Q: What does rev-vdW-DF2 give for the reaction Al(N(CH3)2)2Cl* → Al(N(CH3)2)Cl* + N(CH3)2* on Al-terminated θ-CuAl2(001)?
A: The Al-N distance in the transition state (breaking bond) is 3.52 Å, the magnitude of the transition state's imaginary frequency (rigid slab) is 35 cm-1, the net Bader charge on the adsorbate in the transition state is -0.82 e and the zero-point correction to the forward barrier is -0.07 eV.

Task: estimate the rev-vdW-DF2 result for Al–ligand bond cleavage in adsorbed Al(N(CH3)2)3I yielding surface-bound Al(N(CH3)2)2I and N(CH3)2 fragments on Al-terminated Al3Ta(110) (remark: the barrier may be too low, as DFT didn't follow the whole path).
Answer: Al-N distance in the transition state (breaking bond) 2.96 Å, magnitude of the transition state's imaginary frequency (rigid slab) 14 cm-1, net Bader charge on the adsorbate in the transition state -1.66 e and zero-point correction to the forward barrier -0.06 eV

Task: estimate the rev-vdW-DF2 result for the reaction Al(N(CH3)2)2(iPr-amd)* → Al(N(CH3)2)2* + iPr-amd* on Al/Co-terminated CoAl(110) (iPr-amd: N,N'-diisopropylacetamidinate).
Answer: Al-N distance in the transition state (breaking bond) 2.47 Å, magnitude of the transition state's imaginary frequency (rigid slab) 50 cm-1, net Bader charge on the adsorbate in the transition state -0.39 e and zero-point correction to the forward barrier -0.07 eV

Task: estimate the rev-vdW-DF2 result for the reaction Al(CH3CH(CH2)CH3)(Me-amd)* → Al(CH3CH(CH2)CH3)* + Me-amd* on Al-terminated RuAl(100) (Me-amd: N,N'-dimethylacetamidinate).
Answer: Al-N distance in the transition state (breaking bond) 2.96 Å, magnitude of the transition state's imaginary frequency (rigid slab) 51 cm-1, net Bader charge on the adsorbate in the transition state -1.31 e and zero-point correction to the forward barrier 0.01 eV

Task: estimate the rev-vdW-DF2 result for the reaction Al(N(CH3)2)(iPr-amd)* → Al(iPr-amd)* + N(CH3)2* on Al/Ni-terminated NiAl(110) (iPr-amd: N,N'-diisopropylacetamidinate) (remark: the saddle has no imaginary mode on a rigid slab; the saddle is mainly another motion than the bond's breaking).
Answer: Al-N distance in the transition state (breaking bond) 3.09 Å, net Bader charge on the adsorbate in the transition state 0.27 e and zero-point correction to the forward barrier -0.05 eV

Q: What does rev-vdW-DF2 give for the reaction Al(N(CH3)2)2(Cp)* → Al(N(CH3)2)(Cp)* + N(CH3)2* on Al-terminated γ-TiAl(110)?
A: The Al-N distance in the transition state (breaking bond) is 3.03 Å, the magnitude of the transition state's imaginary frequency (rigid slab) is 77 cm-1, the net Bader charge on the adsorbate in the transition state is -1.47 e and the zero-point correction to the forward barrier is -0.05 eV.

Task: estimate the rev-vdW-DF2 result for the conversion of Al(N(CH3)2)F(ad) to AlF(ad) + N(CH3)2(ad) on the mixed Al/Rh termination of RhAl(110).
Answer: Al-N distance in the transition state (breaking bond) 2.60 Å, magnitude of the transition state's imaginary frequency (rigid slab) 160 cm-1, net Bader charge on the adsorbate in the transition state 0.33 e and zero-point correction to the forward barrier -0.04 eV

Q: What does rev-vdW-DF2 give for Al(N(CH3)2)2* → Al(N(CH3)2)* + N(CH3)2* on the Al/Sc-terminated Al3Sc(111) surface?
A: The Al-N distance in the transition state (breaking bond) is 3.09 Å, the magnitude of the transition state's imaginary frequency (rigid slab) is 55 cm-1, the net Bader charge on the adsorbate in the transition state is -0.56 e and the zero-point correction to the forward barrier is -0.06 eV.

Task: estimate the rev-vdW-DF2 result for the reaction Al(iPr-amd)* → Al* + iPr-amd* on Cu(111) (iPr-amd: N,N'-diisopropylacetamidinate).
Answer: Al-N distance in the transition state (breaking bond) 3.69 Å, magnitude of the transition state's imaginary frequency (rigid slab) 42 cm-1, net Bader charge on the adsorbate in the transition state 0.26 e and zero-point correction to the forward barrier -0.03 eV

Q: What does rev-vdW-DF2 give for the reaction Al(N(CH3)2)* → Al* + N(CH3)2* on Al-terminated Al3Ti(110)?
A: The Al-N distance in the transition state (breaking bond) is 3.10 Å, the magnitude of the transition state's imaginary frequency (rigid slab) is 61 cm-1, the net Bader charge on the adsorbate in the transition state is -0.63 e and the zero-point correction to the forward barrier is -0.05 eV.

Q: What does rev-vdW-DF2 give for AlH(N(CH3)3)* → AlH* + N(CH3)3* on the W(110) surface?
A: The Al-N distance in the transition state (breaking bond) is 3.18 Å, the magnitude of the transition state's imaginary frequency (rigid slab) is 69 cm-1, the net Bader charge on the adsorbate in the transition state is 0.30 e and the zero-point correction to the forward barrier is -0.10 eV.

Task: estimate the rev-vdW-DF2 result for the reaction Al(Me-amd)(CH3)2* → Al(CH3)2* + Me-amd* on Al/Ir-terminated IrAl(110) (Me-amd: N,N'-dimethylacetamidinate).
Answer: Al-N distance in the transition state (breaking bond) 3.52 Å, magnitude of the transition state's imaginary frequency (rigid slab) 17 cm-1, net Bader charge on the adsorbate in the transition state 0.04 e and zero-point correction to the forward barrier -0.06 eV

Q: What does rev-vdW-DF2 give for AlH(N(CH3)3)* → AlH* + N(CH3)3* on the Ru(0001) surface?
A: The Al-N distance in the transition state (breaking bond) is 3.30 Å, the magnitude of the transition state's imaginary frequency (rigid slab) is 82 cm-1, the net Bader charge on the adsorbate in the transition state is 0.86 e and the zero-point correction to the forward barrier is -0.09 eV.

Task: estimate the rev-vdW-DF2 result for AlH(N(CH3)3)* → AlH* + N(CH3)3* on the Rh(111) surface.
Answer: Al-N distance in the transition state (breaking bond) 3.26 Å, magnitude of the transition state's imaginary frequency (rigid slab) 71 cm-1, net Bader charge on the adsorbate in the transition state 1.23 e and zero-point correction to the forward barrier -0.07 eV